First-principles data

We ran DFT-PBEsol on ZrCrAl<sub>6</sub> [P4/mmm] and found that its density of states within about 0.2 eV of the Fermi level is 0.415 states/eV per atom, its spin polarisation near the Fermi level is 2.16 %, its largest spin moment on one atom is 1.904 μB, its magnetocrystalline anisotropy (positive for an easy axis) is 0.007 meV/atom, its magnetocrystalline anisotropy per volume (positive for an easy axis) is 0.076 MJ/m³ and its orbital moment of the most magnetic element is -0.010 μB.
We ran DFT (r2SCAN) on Mn<sub>2</sub>SiGe [P2<sub>1</sub>] and found that its density of states within about 0.2 eV of the Fermi level is 0.363 states/eV per atom, its spin polarisation near the Fermi level is -28.14 % and its largest spin moment on one atom is 2.446 μB.
When PdNi<sub>3</sub>Sn<sub>3</sub> [Cm] is calculated with DFT-PBEsol, the density of states within about 0.2 eV of the Fermi level is 0.548 states/eV per atom.
We ran DFT (r2SCAN) on infinite-layer LaNiO<sub>2</sub> and found that its density of states within about 0.2 eV of the Fermi level is 0.120 states/eV per atom, its spin polarisation near the Fermi level is 63.19 % and its largest spin moment on one atom is 0.939 μB.
When Zr<sub>2</sub>Ti<sub>2</sub>C<sub>3</sub>N [R-3m] is calculated with rev-vdW-DF2, the density of states within about 0.2 eV of the Fermi level is 0.252 states/eV per atom.
We ran r2SCAN+rVV10 on Sr<sub>4</sub>AuZn<sub>3</sub> [Pmm2] and found that its density of states within about 0.2 eV of the Fermi level is 0.743 states/eV per atom.
We ran r2SCAN+rVV10 on Fe2Cu4SeS3 [Cm] (on the lattice of Fe2Pd4SeS3) and found that its density of states within about 0.2 eV of the Fermi level is 0.481 states/eV per atom.
We ran DFT-PBEsol on FeCo5Ga2 [I4/mmm] (-1% uniaxial strain along [100]) and found that its density of states within about 0.2 eV of the Fermi level is 0.891 states/eV per atom, its spin polarisation near the Fermi level is -55.52 %, its largest spin moment on one atom is 2.679 μB, its energy relative to the unstrained cell is 0.666 meV/atom and its uniaxial stress, positive in tension is -1.846 GPa.
We ran DFT (r2SCAN) on GaCdBi<sub>2</sub> [Fm-3m] (remark: doubtful) and found that its density of states within about 0.2 eV of the Fermi level is 0.476 states/eV per atom and its mean Fermi velocity is 9.876 10⁵ m/s.
We ran rev-vdW-DF2 on B19 TiPd [Pmma] (-1% [001] uniaxial strain) and found that its density of states within about 0.2 eV of the Fermi level is 1.192 states/eV per atom and its mean Fermi velocity is 2.950 10⁵ m/s.
We ran DFT (r2SCAN) on WRu<sub>3</sub> [Imm2] (-4.5% [001] uniaxial strain) and found that its density of states within about 0.2 eV of the Fermi level is 0.764 states/eV per atom, its mean Fermi velocity is 4.992 10⁵ m/s, its energy relative to the unstrained cell is 43.29 meV/atom and its uniaxial stress, positive in tension is -21.72 GPa.
We ran DFT-PBEsol on CuAl<sub>8</sub> [I4/mmm] and found that its density of states within about 0.2 eV of the Fermi level is 0.323 states/eV per atom, its shear modulus (Hill average) is 46.84 GPa, its Young's modulus (Hill average) is 119.9 GPa, its elastic constant C11 is 158.0 GPa, its elastic constant C12 is 58.67 GPa and its elastic constant C13 is 58.03 GPa.
We ran MS2 on α-ditantalum carbide (strained +2.25% in shear between [1-100] and [0001]) (remark: doubtful: the k-mesh, or the interpolation on it, may be too coarse) and found that its density of states within about 0.2 eV of the Fermi level is 0.240 states/eV per atom.
When In<sub>3</sub>P<sub>2</sub>Sb [I4/mmm] (at 2 GPa) is calculated with DFT (LDA), the density of states within about 0.2 eV of the Fermi level is 0.516 states/eV per atom.
We ran HSEsol+SOC on LaPb [Pm-3m] (using the LaIn cell parameters) and found that its density of states within about 0.2 eV of the Fermi level is 0.997 states/eV per atom, its mean Fermi velocity is 4.398 10⁵ m/s, its elastic constant C11 is 15.15 GPa, its elastic constant C12 is 90.39 GPa and its elastic constant C44 is -3.70 GPa.
We ran WC on half-Heusler ErNiSb [F-43m] and found that its density of states within about 0.2 eV of the Fermi level is 2.569 states/eV per atom, its mean Fermi velocity is 0.503 10⁵ m/s, its spin polarisation near the Fermi level is -93.02 % and its largest spin moment on one atom is 2.666 μB.